First-principles data

Within DFT (r2SCAN), the calcium technetium fluoride CaTcF6 [R-3, rhombohedral] is found to have an energy relative to the P312 structure of -9.02 meV/atom.